Simulation summary

Zr4GaGe7 (space group I-4m2, tetragonal); r2SCAN; plasma frequency 2.87 eV; rms Fermi velocity 5.49 ×10⁵ m/s; resistivity times mean free path 35.1 ×10⁻¹⁶ Ω m²; lowest plasma frequency 1.92 eV; highest plasma frequency 3.24 eV; resistivity times mean free path along best axis 27.9 ×10⁻¹⁶ Ω m²
BaIrSb2 (space group Cmcm, orthorhombic); r2SCAN+rVV10; plasma frequency 3.54 eV; rms Fermi velocity 5.98 ×10⁵ m/s; resistivity times mean free path 24.6 ×10⁻¹⁶ Ω m²; lowest plasma frequency 2.72 eV; highest plasma frequency 4.52 eV; resistivity times mean free path along best axis 16.4 ×10⁻¹⁶ Ω m²
Cr2CoIr8 (space group C2/m, monoclinic); r2SCAN; plasma frequency 3.00 eV; rms Fermi velocity 2.54 ×10⁵ m/s; resistivity times mean free path 15.2 ×10⁻¹⁶ Ω m²; lowest plasma frequency 2.34 eV; highest plasma frequency 3.42 eV; resistivity times mean free path along best axis 11.8 ×10⁻¹⁶ Ω m²
La2MgPt3Zn4 (space group P-4m2, tetragonal); r2SCAN; plasma frequency 4.09 eV; rms Fermi velocity 4.96 ×10⁵ m/s; resistivity times mean free path 15.3 ×10⁻¹⁶ Ω m²; lowest plasma frequency 2.79 eV; highest plasma frequency 4.61 eV; resistivity times mean free path along best axis 12.3 ×10⁻¹⁶ Ω m²
FeZnAl2 (space group P4/mmm, tetragonal); r2SCAN; plasma frequency 4.45 eV; rms Fermi velocity 6.25 ×10⁵ m/s; resistivity times mean free path 17.0 ×10⁻¹⁶ Ω m²; lowest plasma frequency 4.11 eV; highest plasma frequency 4.62 eV; resistivity times mean free path along best axis 16.2 ×10⁻¹⁶ Ω m²
Fe(CO3)2 (space group P-3, trigonal); r2SCAN+U+rVV10; plasma frequency 1.65 eV; rms Fermi velocity 2.37 ×10⁵ m/s; resistivity times mean free path 42.5 ×10⁻¹⁶ Ω m²; lowest plasma frequency 0.01 eV; highest plasma frequency 2.03 eV; resistivity times mean free path along best axis 28.4 ×10⁻¹⁶ Ω m²
La4Pt2Ag5 (space group P2/m, monoclinic); r2SCAN; plasma frequency 3.05 eV; rms Fermi velocity 3.72 ×10⁵ m/s; resistivity times mean free path 21.3 ×10⁻¹⁶ Ω m²; lowest plasma frequency 2.72 eV; highest plasma frequency 3.25 eV; resistivity times mean free path along best axis 19.2 ×10⁻¹⁶ Ω m²
MnAuZn (space group P-62m); r2SCAN; plasma frequency 5.17 eV; rms Fermi velocity 6.39 ×10⁵ m/s; resistivity times mean free path 14.1 ×10⁻¹⁶ Ω m²; lowest plasma frequency 5.03 eV; highest plasma frequency 5.44 eV; resistivity times mean free path along best axis 11.3 ×10⁻¹⁶ Ω m²
ScMgZrRu (space group P4mm); r2SCAN; plasma frequency 2.11 eV; rms Fermi velocity 2.86 ×10⁵ m/s; resistivity times mean free path 35.7 ×10⁻¹⁶ Ω m²; lowest plasma frequency 1.81 eV; highest plasma frequency 2.24 eV; resistivity times mean free path along best axis 33.6 ×10⁻¹⁶ Ω m²
Ca2LaZn2In2 (space group R-3m); r2SCAN; plasma frequency 2.69 eV; rms Fermi velocity 4.58 ×10⁵ m/s; resistivity times mean free path 32.2 ×10⁻¹⁶ Ω m²; lowest plasma frequency 2.35 eV; highest plasma frequency 2.85 eV; resistivity times mean free path along best axis 29.5 ×10⁻¹⁶ Ω m²
TaRh4In3 (space group P4/mmm, tetragonal); r2SCAN; plasma frequency 4.54 eV; rms Fermi velocity 4.97 ×10⁵ m/s; resistivity times mean free path 13.9 ×10⁻¹⁶ Ω m²; lowest plasma frequency 4.10 eV; highest plasma frequency 5.32 eV; resistivity times mean free path along best axis 12.4 ×10⁻¹⁶ Ω m²
Y3ZnC (space group Pnma, orthorhombic); r2SCAN; plasma frequency 1.85 eV; rms Fermi velocity 1.97 ×10⁵ m/s; resistivity times mean free path 31.0 ×10⁻¹⁶ Ω m²; lowest plasma frequency 1.30 eV; highest plasma frequency 2.26 eV; resistivity times mean free path along best axis 20.3 ×10⁻¹⁶ Ω m²